First-principles data

crystal  symmetry  system  functional  remark  result
monoclinic zirconia  P21/c  niobium–strontium complex (Nb_Zr–Sr_Zr), charge -1, atom: Nb with 7 O at 1.84 to 2.26 Å, part of the defect  HSE06 ΔSCF on r2SCAN geometries  such values missed their lab check, which had only other elements  Nb 3d XPS chemical shift vs. Nb on the Zr site (q = +1) -0.55 eV
monoclinic hafnium oxide  P21/c  niobium–vacancy complex (Nb_Hf–V_O), charge +1, on the O site with 4 Hf at 2.14 to 2.25 Å, atom: Nb with 6 O at 1.93 to 2.25 Å, part of the defect  r2SCAN ΔSCF  such values missed their lab check, which had only other elements  Nb 3d XPS chemical shift vs. Nb on the Hf site (q = +1) -1.53 eV; initial-state Nb 3d binding-energy shift with respect to the Nb_Hf defect with charge +1 -1.05 eV; final-state contribution to the Nb 3d core-level shift relative to Nb on the Hf site in charge state +1 -0.48 eV
2H-tungsten disulfide  P63/mmc  niobium–vacancy complex (Nb_W–V_W), 2H polytype, at the measured lattice, charge -1, atom: Nb with 6 S at 2.40 to 2.47 Å and 1 W at 3.04 Å, part of the defect  r2SCAN ΔSCF  such values missed their lab check, which had only other elements  Nb 3d XPS chemical shift vs. Nb on the W site (q = -1) 0.37 eV; initial-state Nb 3d binding-energy shift with respect to the Nb_W defect with charge -1 0.37 eV; final-state contribution to the Nb 3d core-level shift relative to Nb on the W site in charge state -1 0.00 eV